Relaxed structures from a DFT study of La on Zr's site next to interstitial H in ZrO2 (P21/c)

They can include metastable forms, forms that only their symmetry keeps from distorting, and reference structures, such as a clean host or a free molecule. Many lattices were held, and may come from another functional. Learned potentials proposed many of the starting structures, and made any amorphous part.

A supercell with the defect (1 H, 1 La, 96 O and 47 Zr atoms), relaxed in r2SCAN:
145
Lattice="-4.2917 -10.4497 -5.2508 4.2917 -10.4497 5.2508 -11.1685 5.2249 5.2802" pbc="T T T"
Zr -3.373 -10.223 -3.722
O -4.953 -9.107 -2.729
O -4.467 -11.786 -2.5
O -4.473 -6.565 -2.537
O -2.611 -14.778 -1.821
O -7.787 -9.568 -1.8
O -2.596 -9.552 -1.835
O -2.63 -4.339 -1.809
Zr -6.062 -10.678 -1.522
Zr -6.081 -5.454 -1.541
Zr -3.801 -13.276 -1.094
Zr -9 -8.058 -1.099
Zr -3.833 -8.072 -1.108
O -2.056 -17.413 -0.796
O -7.251 -12.218 -0.825
O -2.094 -12.163 -0.798
O -12.398 -6.964 -0.791
O -7.355 -6.915 -0.794
O -2.148 -6.898 -0.746
O -5.462 -3.886 -0.216
O -0.228 -19.621 -0.103
O -5.363 -14.428 -0.091
O -0.234 -14.406 -0.126
O -10.568 -9.194 -0.092
O -5.399 -9.232 -0.11
O -0.214 -9.203 -0.138
O -10.539 -3.952 -0.1
O -0.232 -3.954 -0.122
O -5.048 -6.646 -0.018
O -4.926 -11.752 0.129
O -10.085 -6.497 0.137
O -3.038 -13.959 0.805
O -8.242 -8.742 0.813
O -3.048 -8.749 0.788
O -13.353 -3.496 0.829
O -8.204 -3.5 0.826
O -3.01 -3.319 0.752
Zr -1.309 -18.066 1.108
Zr -6.499 -12.855 1.129
Zr -1.329 -12.846 1.109
Zr -6.543 -7.66 1.104
Zr -1.282 -7.681 1.093
Zr -11.643 -7.623 1.124
Zr -11.638 -2.393 1.126
Zr -6.481 -2.396 1.116
Zr -1.298 -2.361 1.069
Zr 0.907 -15.457 1.522
Zr -4.247 -15.445 1.546
Zr 0.92 -10.254 1.515
Zr -4.252 -10.244 1.521
La -4.187 -5.102 1.465
Zr -9.403 -5.009 1.533
Zr 0.911 -5.003 1.519
Zr -4.242 0.222 1.535
Zr -9.419 -10.235 1.558
O -2.534 -16.569 1.823
O -2.537 -11.359 1.846
O -7.691 -11.345 1.825
O -12.829 -6.117 1.843
O -7.684 -6.102 1.828
O -7.69 -0.894 1.842
O -2.497 -0.847 1.811
O -2.319 -6.248 1.986
O -5.842 -14.334 2.521
O -0.656 -14.332 2.479
O -5.83 -9.161 2.504
O -10.975 -9.106 2.536
O -0.65 -9.128 2.515
O -10.975 -3.88 2.521
O -0.66 -3.887 2.522
O -5.835 1.347 2.521
O -5.363 -17.014 2.75
O -0.188 -11.776 2.739
O -5.871 -3.813 2.656
O -10.496 -11.789 2.768
O -5.352 -11.806 2.756
O -5.458 -6.676 2.809
O -10.494 -6.573 2.762
O -0.018 -6.594 2.79
O -10.495 -1.342 2.768
O -5.343 -1.304 2.763
O -3.501 -14.77 3.422
O -8.637 -9.563 3.443
O 1.697 -9.573 3.417
O -3.472 -9.533 3.423
O -8.65 0.886 3.445
O -8.647 -14.793 3.467
O -8.667 -4.361 3.463
O -3.256 -4.141 3.535
H -2.673 -3.354 3.614
Zr -6.915 -10.67 3.736
Zr -1.77 -10.664 3.742
Zr -12.06 -5.451 3.744
Zr -6.944 -0.201 3.736
Zr -6.924 -15.892 3.752
Zr -12.066 -10.662 3.762
Zr -1.592 -5.559 3.789
Zr -6.944 -5.457 3.76
Zr -12.079 -0.222 3.762
Zr 0.49 -13.247 4.133
Zr -9.827 -13.272 4.179
Zr -4.68 -13.274 4.169
Zr -9.836 -8.06 4.175
Zr -4.686 -8.072 4.171
Zr 0.531 -8.102 4.165
Zr -9.823 -2.831 4.159
Zr -4.828 -2.763 4.227
Zr -9.833 2.398 4.167
O 2.243 -12.142 4.388
O -8.107 -12.173 4.465
O -2.989 -12.135 4.481
O -8.124 -6.962 4.473
O -2.984 -6.882 4.498
O -8.098 -1.74 4.465
O -6.251 -9.181 5.147
O -1.094 -9.17 5.144
O -6.294 -3.968 5.206
O -10.905 -11.714 5.391
O -5.78 -11.716 5.387
O -0.627 -11.699 5.375
O -10.921 -6.508 5.395
O -5.78 -6.492 5.401
O -0.583 -6.533 5.398
O -10.926 -1.277 5.39
O -5.79 -1.275 5.392
O -10.887 3.974 5.383
O -9.065 -8.731 6.082
O -3.912 -8.736 6.075
O 1.261 -8.732 6.071
O -9.093 -3.476 6.097
O -3.957 -3.479 6.087
O -9.073 1.728 6.078
Zr -7.348 -7.62 6.377
Zr -2.206 -7.617 6.377
Zr -7.382 -2.399 6.406
Zr -5.119 -10.237 6.789
Zr -5.115 -5.01 6.808
O -8.541 -11.349 7.117
O -8.514 -6.091 7.069
O -3.399 -6.113 7.102
O -8.52 -0.857 7.088
O -6.687 -9.11 7.78
O -6.682 -3.869 7.803
O -6.195 -6.57 8.014
Zr -7.741 -5.428 9.001
